a-In–Ga–Zn–O with cation ratio In:Ga:Zn = 2:1:1, O atom (bonded to 1 In, 1 Ga and 1 Zn; to 2 In, 1 Ga and 1 Zn without the defect; 3.46 Å from the defect) at an O vacancy (charge +2; the missing O was bonded to 3 In and 1 Zn; nearest metals In at 2.4 Å, Zn at 2.5 Å, In at 2.6 Å, In at 2.6 Å and In at 3.4 Å) | HSE06 on r2SCAN geometries (remark: such values missed their lab check; a learned potential made the glass) | quadrupole coupling C_Q of ¹⁷O 5.15 MHz
elementary step CH3NCH* → CH3NC* + H* at the Al/Rh-terminated (110) surface of RhAl | RPBE//rev-vdW-DF2 (remark: not checked against measurements) | reaction energy (each species adsorbed separately) -0.34 eV
nitrided 4H-SiC/SiO2 stack with (0001) and (000-1) interfaces, Si atom (bonded to 3 N at 1.81 to 1.82 Å and 1 C at 1.88 Å; 1.4 Å into the 4H-SiC from the interface at the C face (000-1) of 4H-SiC) in a stack | HSE06 ΔSCF (remark: atoms' shifts narrowly missed their lab check; one small model of the interface; the frozen core made Si's shifts 12% too large in test molecules) | core-level Si 2p binding-energy shift (relative to the mean line inside the 4H-SiC) 1.65 eV
gas-phase electron-impact dissociative ionization e + MoO2Cl(OH) → MoO2(OH)⁺ + Cl + 2e | r2SCAN-D4//ωB97X-D3(BJ) (remark: not checked against measurements) | thermochemical threshold energy at 0 K 13.31 eV
a-In–Ga–Zn–O with cation ratio In:Ga:Zn = 1:3:2, O atom (neighbours Ga at 1.83 Å (which has 4 O), Zn at 1.94 Å (4 O), Ga at 2.07 Å (5 O), In at 2.43 Å (6 O)), defect-free, melt-quenched sample 4, broadened by 1 eV, energy scale aligned to the experimental peak of ZnO | r2SCAN with a full core hole (remark: not checked against measurements; a learned potential made the glass) | peak cross-section of the O K-edge absorption (1st of 4 peaks) 1.27 Mb | peak cross-section of the O K-edge absorption (2nd of 4 peaks) 1.06 Mb | peak cross-section of the O K-edge absorption (3rd of 4 peaks) 0.38 Mb | peak cross-section of the O K-edge absorption (4th of 4 peaks) 0.39 Mb
(2×1)-reconstructed Si(100) surface with one Cl per dimer atom, of which 5.1 per nm² are then replaced with F, recoil ejection of SiF from the surface, one run with SiF recoiling as a unit at an initial 8.482 eV along the outward normal, bound to the surface by 3 Si–Si bonds, its Si starting 1.93 Å below the uppermost atom, 1.18 nm² supercell at 0 K | r2SCAN molecular dynamics | force pulling the SiF back (at 9 fs) 3.50 eV/Å | force pulling the SiF back (at 18.85 fs) 4.64 eV/Å | force pulling the SiF back (at 30.7 fs) 2.30 eV/Å | force pulling the SiF back (at 45.44 fs) 1.09 eV/Å | force pulling the SiF back (at 61.2 fs) 1.11 eV/Å | force pulling the SiF back (at 80.99 fs) 0.93 eV/Å
elementary step SiClI3* → SiClI2* + I* at the Ni/Si-terminated (111) surface of NiSi | r2SCAN+rVV10//rev-vdW-DF2 (remark: the same calculation in rev-vdW-DF2 missed its lab check; the saddle is mainly another motion than the bond's breaking) | activation barrier from the adsorbed reactant 0.19 eV | energy of the transition state relative to the gas-phase reactant -0.63 eV
elementary step CH4* → CH3* + H* on the Si-terminated (011) surface of PtSi (axes b < a < c) | optB88-vdW//rev-vdW-DF2 (remark: not checked against measurements) | reaction energy (each species adsorbed separately) -1.03 eV